Calculated properties

| Formula | Space group | System | Functional | Remark | Result |
|---|---|---|---|---|---|
| Ir$_2$MgRh | Imm2 | - | r2SCAN | - | electric field gradient (EFG) V$_{zz}$ at iridium nuclei 7.19 ×10²¹ V/m²; Ir quadrupolar asymmetry parameter η$_Q$ 0.82; magnitude of e²qQ/h at the Ir site 142 MHz; Ir NQR frequency ν$_{NQR}$ (highest line) 78.4 MHz |
| rhombohedral barium titanium oxide | - | oxygen-site chlorine, at the allowed chemical potentials that minimize its formation energy | r2SCAN with HSE06 band edges | further charges may be stable | E$_{form}$ (E$_F$ at midgap) 0.74 eV |
| Au$_2$Bi | Fd$\bar{3}$m | - | r2SCAN | - | electric field gradient (EFG) V$_{zz}$ at gold nuclei -27.0 ×10²¹ V/m²; Au quadrupolar asymmetry parameter η$_Q$ 0.00; magnitude of e²qQ/h at the Au site 357 MHz; Au NQR frequency ν$_{NQR}$ (highest line) 178 MHz |
| Cl$_4$CuHgRb | P2$_1$/m | - | r2SCAN+rVV10 | - | electric field gradient (EFG) V$_{zz}$ at mercury nuclei -32.9 ×10²¹ V/m²; Hg quadrupolar asymmetry parameter η$_Q$ 0.04; magnitude of e²qQ/h at the Hg site 308 MHz; Hg NQR frequency ν$_{NQR}$ (highest line) 154 MHz |
| Ag$_3$AuLa$_2$Zn$_4$ | P$\bar{4}$m2 | - | r2SCAN | - | magnitude of e²qQ/h at the Au site 114 MHz; Au NQR frequency ν$_{NQR}$ (highest line) 57.2 MHz |
| Hf2NbFe | P4/mmm | - | r2SCAN + spin-orbit coupling | - | Hf orbital magnetic moment (spin quantization axis along c) -0.019 μ_B; Nb orbital magnetic moment (spin quantization axis along c) -0.008 μ_B; Hf orbital moment for magnetization along the a axis -0.017 μ_B; Nb orbital moment for magnetization along the a axis -0.012 μ_B; Fe orbital moment for magnetization along the a axis 0.020 μ_B |
| MoO$_{12}$Y$_6$ | R$\bar{3}$ | molybdenum-site manganese, at the allowed chemical potentials that minimize its formation energy | r2SCAN with HSE06 band edges | - | formation energy at the VBM for charge state -2 5.31 eV |
| rhombohedral lanthanum aluminum oxide | - | lanthanum-site calcium paired with lanthanum-site calcium | HSE06 | the host may rearrange around Ca_La–Ca_La(+1); a lower state of Ca_La–Ca_La(+1) may be missing; shallow levels aren't counted | most positive stable net charge 1 e |
| Co$_2$PdPtSi$_2$ | P4mm | - | r2SCAN + spin-orbit coupling | - | magnetocrystalline anisotropy energy per unit volume -0.11 MJ/m³; magnetic anisotropy ΔE -0.025 meV per magnetic atom |
| Sc6CrSb2 | P-62m | 121Sb Mössbauer spectrum | r2SCAN | - | electric quadrupole interaction parameter eQV_zz for antimony -0.76 mm/s; electric field gradient (EFG) V$_{zz}$ at antimony nuclei 1.73 ×10²¹ V/m² |
| 2D heterostructure PdS$_2$/BiTeI | - | - | r2SCAN+rVV10 | - | interface dipole 0.049 eV |
| As$_3$Ba$_5$ | P6$_3$/mcm | - | r2SCAN+rVV10 | - | net magnetic moment μ 0.0 Bohr magnetons per atom |
| Bi$_2$La$_6$Mn | P$\bar{6}$2m | - | r2SCAN + spin-orbit coupling | - | Mn orbital magnetic moment (spin quantization axis along c) -0.012 μ_B |
| rhodium sulphate | R$\bar{3}$ | at a temperature of 300 K | r2SCAN | - | frequency at which the normalised accumulated lattice thermal conductivity for 100 nm crystallites reaches 50% 67 cm⁻¹; frequency at which the normalised accumulated lattice thermal conductivity for 100 nm crystallites reaches 90% 197 cm⁻¹ |
| CoLa$_8$PdPt$_2$ | P2/m | - | r2SCAN | - | electric field gradient (EFG) V$_{zz}$ at platinum nuclei -30.9 ×10²¹ V/m²; Pt quadrupolar asymmetry parameter η$_Q$ 0.80 |
| Ge-Sb-S-Te glass (27 at.% Sb, 25 at.% S and 7 at.% Te, balance Ge) | - | - | r2SCAN with HSE06's shift | a learned potential made the glass; this method failed a lab check: Tauc gap, between like materials | computed E$_{Tauc}$ 0.403 eV |